tetragonal CdK2Cl4 (#139) by r²SCAN → formation energy from the elements -1.84 eV atom⁻¹
VFe2Al (Fm-3m) by r²SCAN (remark: doubtful: it includes the strain energy of another functional's geometry) → formation energy from the elements -0.28 eV atom⁻¹
MoSiC2 (P-4m2) by revPBE (remark: doubtful: it includes the strain energy of another functional's geometry) → formation energy from the elements 0.39 eV atom⁻¹
L1₁-ordered CuPt by PBE (remark: doubtful: it includes the strain energy of another functional's geometry) → formation energy from the elements -0.15 eV atom⁻¹
tetragonal AlRu2Mo (#123) by PBE → formation energy from the elements -0.27 eV atom⁻¹
tetragonal Cu2AgPt (#119) by AM05 (remark: doubtful: it includes the strain energy of another functional's geometry) → formation energy from the elements 0.01 eV atom⁻¹
cubic Sr4Te3Se (#221) by PBEsol → formation energy from the elements -1.79 eV atom⁻¹
Heusler AlRu2Nb by LDA → formation energy from the elements -0.62 eV atom⁻¹
tetragonal NbTiCN (#123) by PBEsol → formation energy from the elements -1.22 eV atom⁻¹
tetragonal Ru2TaTi (#123) by LAK (remark: doubtful: it includes the strain energy of another functional's geometry) → formation energy from the elements -0.65 eV atom⁻¹
hexagonal NbTaB2 (#187) by PBE (remark: doubtful: it includes the strain energy of another functional's geometry) → formation energy from the elements -0.11 eV atom⁻¹
Sr2Bi (I4/mmm) by SevenNet-0 (machine-learned potential) → formation energy from the elements -0.79 eV atom⁻¹
tetragonal GaBP2 (#115) by PET-MAD-S 1.6 (machine-learned potential) → formation energy from the elements -0.29 eV atom⁻¹
delta-Ni2Al3 by SevenNet-l3i5 (machine-learned potential) → formation energy from the elements -0.65 eV atom⁻¹; vs expt.: formation enthalpy -67.5 kcal/mol (298 K)
cubic Sr4Te3S (#221) by PET-OMAD-S (machine-learned potential) → formation energy from the elements -1.79 eV atom⁻¹
half-Heusler InLiGe by LDA → formation energy from the elements -0.29 eV atom⁻¹
tetragonal Cu2KSe2 (#139) by PBEsol → formation energy from the elements -0.53 eV atom⁻¹
orthorhombic PdW2B2 (#71) by PET-OMat-S (machine-learned potential) → formation energy from the elements -0.18 eV atom⁻¹
tetragonal NbWSi4 (#123) by PBEsol → formation energy from the elements -0.51 eV atom⁻¹
trigonal GaScYN3 (#156) by rVV10 (remark: doubtful: it includes the strain energy of another functional's geometry) → formation energy from the elements -1.21 eV atom⁻¹
rhombohedral ZrSiC2 (#160) by PBEsol → formation energy from the elements 0.03 eV atom⁻¹
Cr3Si-type PtV3 by BLYP → formation energy from the elements -0.42 eV atom⁻¹
tetragonal Al4PAsSb2 (#121) by PBEsol → formation energy from the elements -0.26 eV atom⁻¹
rhombohedral Al2TaB6 (#166) by SCAN (remark: doubtful: it includes the strain energy of another functional's geometry) → formation energy from the elements -0.23 eV atom⁻¹
tetragonal SnCsP (#129) by RPBE (remark: doubtful: it includes the strain energy of another functional's geometry) → formation energy from the elements -0.19 eV atom⁻¹
tetragonal AlRhRuTa (#99) by WC → formation energy from the elements -0.68 eV atom⁻¹
trigonal WVCN (#156) by MACE-MPA-0 (machine-learned potential) → formation energy from the elements -0.36 eV atom⁻¹
cubic Mg4Se3S (#221) by PBE → formation energy from the elements -1.27 eV atom⁻¹
rhombohedral In2Mg3 (#166) by PBEsol → formation energy from the elements -0.03 eV atom⁻¹
rock-salt MgSe (Fm-3m) by SCAN → formation energy from the elements -1.43 eV atom⁻¹; vs expt.: formation enthalpy -272 kJ/mol (NaCl type (B1), 298 K)
tetragonal AlIn2P2As (#119) by PBEsol → formation energy from the elements -0.30 eV atom⁻¹
Ti2Cd (I4/mmm) by PBEsol → formation energy from the elements -0.10 eV atom⁻¹